Calculated properties

Ru6Pt in R-3m, (0001) surface, 15.4 Å film by HSE06 → electron work function 5.09 eV
BaCaZn, (110) film, about 11 Å thick by HISS → electron work function 2.64 eV
Co₂Ni₂Cu, (101̄0)-oriented film, approximately 8 Å thick, indexed in the ordered unit cell, with Ir on the outermost Ni sites by r2SCAN → electron work function 4.68 eV
HfTi2Al2 in P4/mbm, (100) surface, 3.7 Å film by r2SCAN → electron work function 4.10 eV
WRh₃Al₂, (101)-oriented film, t_film ≈ 11 Å, surface ∥ parent {301}_tet by r2SCAN → electron work function 3.99 eV
trigonal RhNi₂Te₆(112̄0) slab in P3̄1m, 13.4 Å thick layer by r²SCAN+rVV10 → electron work function 5.03 eV
BaPt4Al4, (101) film, about 8 Å thick (on the ordered crystal's own axes), with Zn for the outermost Al by HISS+SOC → electron work function 4.27 eV
trigonal MgYNi₂Si₂(101̄0) slab in P3̄m1, 13.9 Å thick layer by PBEsol → electron work function 4.75 eV
rhombohedral VB₃(112̄0) slab in R3̄m, 5.8 Å thick layer by r2SCAN → electron work function 4.89 eV
orthorhombic Ta₃MoSi₂(110) slab in Fmm2, 8.7 Å thick layer by LDA → electron work function 4.02 eV
La5SiTe4 in I4/m, (110) surface, 14.2 Å film by HSE06 → electron work function 2.81 eV
rhombohedral TaNb₆Co₆(101̄1) slab in R3̄m, 8.4 Å thick layer by PBEsol → electron work function 4.21 eV
monoclinic Ta₂RuSi₂(100) slab in C2/m, 8.6 Å thick layer by r²SCAN-L → electron work function 4.15 eV
tetragonal Ti₅AlSn₂(101) slab in I4/mcm, 11.5 Å thick layer by r2SCAN → electron work function 3.86 eV
monoclinic Ba₈Pt₃Pd₂(110) slab in C2/m, 15.3 Å thick layer by r2SCAN (remark: doubtful: the differences between the cells may be largely numerical noise or rounding) → electron work function 2.22 eV
MnIr5, (010) film, about 11 Å thick, with Pt for the outermost Ir by r2SCAN (remark: doubtful) → electron work function 5.30 eV